Calculations on CuBe2BS4 in I-42m, no. 121 (temperature: 300) with DFT-PBEsol yield a phonon thermal conductivity κ_ph in the best heat-conducting direction at 300 K (Boltzmann transport, PBEsol functional) of 25.98 W/m·K, an orientation-averaged κ_ph at 300 K with all elements monoisotopic, from PBEsol Boltzmann transport of 25.59 W/m·K, a four-phonon scattering fraction for heat-carrying phonons at 300 K (BTE, PBEsol) of 7 % and a PBEsol BTE phonon MFP at 50% thermal conductivity accumulation at 300 K of 218.7 nm.
With r2SCAN+rVV10, we obtain for PdPt2In2Ga in Cmmm, no. 65 a transport spin polarisation P_t (negative for minority spin) of 0.0 %, a r.m.s. velocity on the Fermi surface of 9.94 10⁵ m/s, a minimum plasma frequency over all directions of 2.65 eV, a product of bulk resistivity and electron mean free path of 16.0 10⁻¹⁶ Ω m², a resistivity–mean free path product along the most favorable axis of 6.4 10⁻¹⁶ Ω m² and a resistivity scaling figure of merit ρ_0 × λ (worst axis) of 68.1 10⁻¹⁶ Ω m².
Calculations on Lu(SeO3)F in P21/c, no. 14 with DFT-HSE06 yield a calculated minimum direct band gap of 6.02 eV.
Calculations on AuScSe2 in R-3m, no. 166 with r2SCAN+rVV10 yield a total magnetic moment per atom of 0.00 Bohr magnetons per atom.
With DFT-r2SCAN, we obtain for CaZn(SCN)4 in P-1 a formation energy of -0.21 eV/atom.
Calculations on Ba6AuInN2 in Cm, no. 8 with DFT-r2SCAN yield a formation energy of -0.61 eV/atom.
With DFT-r2SCAN, we obtain for Sc2PS in R-3m, no. 166 an electrical resistivity due to phonon scattering at 300 K in the direction of highest conductivity, calculated with r²SCAN of 14.19 uOhm cm, a maximum-to-minimum directional resistivity ratio from the r²SCAN functional of 1.2, a r2SCAN electron-phonon resistivity at 77 K in the Ziman approximation of 1.35 uOhm cm, a phonon-limited (1/ρ)(dρ/dT) at T = 300 K from r2SCAN of 0.398 % per K, a Drude momentum relaxation time at T = 300 K calculated with r²SCAN of 12.7 fs and a plasma energy ħω_p (r2SCAN) of 5.06 eV.
Calculations on RbK2Bi in P63/mmc, no. 194 with r2SCAN+rVV10 yield a volume of 46.7 A^3/atom.
Calculations on Nb2Sb2S4F in R-3m with DFT-r2SCAN yield a solar absorptance α_s (flat surface) of 48 %, a LSPR quality factor −ε′/ε″ (λ = 633 nm) of 0.00, a reflectance at 633 nm of 42 % and a T_vis (daylight, 10 nm thick film) of 46 %.
With r2SCAN+rVV10, we obtain for alpha-TeO2 in P41212, no. 92 a density ρ of 6.06 g/cm^3, a decomposition energy ΔE_d (compound minus competing phases) of -64 meV atom⁻¹ and a cohesive energy of 3.85 eV/atom. In experiments on it, the density is 6 g/cm³ (α (paratellurite), single crystal) and the cohesive energy is 3.57 eV per atom (heats of formation).
Calculations on Ba2PdZn in Amm2, no. 38 with PBEsol with the coupling to phonons yield an electronic heat capacity coefficient γ_el of 8.63 mJ/(mol K²).
With DFT-r2SCAN, we obtain for BeZr3N4 in R3m, no. 160 a formation energy of -1.64 eV/atom.
With r2SCAN, of the electrons alone, at long wavelengths, we obtain for BaPtS2 in P4/mbm, no. 127 a double refraction of 0.628 and a refractive index of 2.819.
Calculations on VRu3B8 in Pmm2 with DFT-r2SCAN yield a formation energy of -0.37 eV/atom.
With DFT-r2SCAN, we obtain for NaAsF6 in Cm, no. 8 a formation energy of -2.56 eV/atom.
With DFT-PBEsol, we obtain for KCu2S2 in I4/mmm, no. 139 an ω_log of 13.8 meV and a twice the first moment of the Eliashberg function α²F(ω) of 102 meV².
With a relaxation time of 10 fs in r2SCAN with spin-orbit coupling, we obtain for Ti2CO2 in R-3m, no. 166 (temperature: 600, doping: 20) a (S²σ)_max for electron doping (CRTA, τ = 10 fs, T = 600 K) of 60.2 μW/(cm K²) and a power factor S²σ at optimal hole doping at 600 K for a relaxation time of 10 fs of 28.7 μW/(cm K²).
With r2SCAN+rVV10, we obtain for Cs6PdAu4H18 in I-42m, no. 121 a volume of 18.3 A^3/atom.
Calculations on TlSc2Ga3O9 in P63cm, no. 185 with DFT-r2SCAN yield a calculated minimum direct band gap of 2.70 eV.
Calculations on MoGaGe in Fdd2, no. 43 with DFT-r2SCAN yield a total magnetic moment per atom of 0.00 Bohr magnetons per atom.
Calculations on AgIr2S4 in Fd-3m (wavelength: 555, thickness: 200) with PBEsol, from the optical spectrum yield an intraband plasma frequency of 2.14 eV.
With DFT-PBEsol, we obtain for CaPb3 in Pm-3m, no. 221 an ω_log of 7.6 meV, a defect-free London length λ_L of 51 nm, a ξ_0 (clean limit) of 6782 nm and a twice the first moment of the Eliashberg function α²F(ω) of 33 meV².
With DFT-r2SCAN, we obtain for TaSiS in P4/nmm, no. 129 a formation energy of -0.67 eV/atom.
With PET-OMat, quasi-harmonic to first order, on a structure that the potential relaxed and DFT didn't, we obtain for CaNd3O in Pm-3m, no. 221 an orientationally averaged coefficient of linear thermal expansion α at 300 K from a machine-learned interatomic potential of 17.0 ppm/K, a MLIP-predicted mean CLTE, 300 K to 1000 K of 17.6 ppm/K, a mean Grüneisen constant at 300 K using a machine-learned force field of 1.69, a thermal pressure coefficient at 300 K from a machine-learning potential of 2.45 MPa/K, a linear thermal expansion coefficient along the a axis at 300 K from a machine-learning potential of 17.0 ppm/K and a linear thermal expansivity parallel to b at T = 300 K (machine-learned force field) of 17.0 ppm/K.
With DFT-r2SCAN, we obtain for Zr2Tc3Mn in R-3m a total magnetic moment per atom of 0.56 Bohr magnetons per atom.
With DFT-r2SCAN, we obtain for Pt4SiH2 in I4/mmm, no. 139 a volume of 12.3 A^3/atom.
Calculations on TlF in P42/m with DFT-HSE06 yield a calculated bandgap energy of 2.97 eV.
Calculations on Ba3Pd2Bi2S in R-3m, no. 166 with DFT-r2SCAN yield a formation energy of -1.24 eV/atom.
With DFT-r2SCAN, we obtain for RhBe2 in I4/mmm, no. 139 a volume of 9.9 A^3/atom.
Calculations on Rb2I6BrCl in P1 with r2SCAN+rVV10 (remark: without LO-TO splitting) yield a highest Γ-point phonon frequency of 182 cm-1.
With DFT-r2SCAN, we obtain for Cs2SrO2 in Ibam, no. 72 an electronic contribution to the dielectric constant from r2SCAN of 3.39.
Calculations on Th2GeAs in R-3m with DFT-r2SCAN yield a density ρ of 9.13 g/cm^3, a decomposition energy ΔE_d (compound minus competing phases) of 0 meV atom⁻¹, a cohesive energy of 5.94 eV/atom and a total DOS at the Fermi energy of 0.44 per eV per atom.